formula, symmetry, system, functional, result, observed
Ag6Sn7Ge3P12, R3, -, DFT (r2SCAN), atomic volume 22 A^3/atom, -
ScPtAl, "Cmcm, orthorhombic", -, BEEF-vdW, net magnetic moment μ 0.0 μ_B/atom, -
Cu2HgSiS4, "I-42m, tetragonal", -, hybrid DFT (HSE06), net magnetic moment μ 0.0 μ_B/atom, -
BN, F-43m, "temperature: 300, grain: 20", Boltzmann equation in r2SCAN, "orientation-averaged phonon thermal conductivity at 300 K from r²SCAN Boltzmann transport calculations 849.81 W m⁻¹ K⁻¹; lowest directional κL at 300 K (r2SCAN, phonon BTE) 849.81 W m⁻¹ K⁻¹; ratio of largest to smallest principal lattice thermal conductivity at 300 K from the phonon Boltzmann equation at the r²SCAN level 1.00; mean relative phonon linewidth at 300 K (BTE, r2SCAN) 0.04 %; off-diagonal share of the lattice thermal conductivity at 300 K from r2SCAN Boltzmann transport 0.14 %; r2SCAN orientationally averaged lattice thermal conductivity κ_lat for 20 nm grains at 300 K 67.3 W m⁻¹ K⁻¹", "thermal conductivity = 6 W/(cm K) (cubic, 300 K)"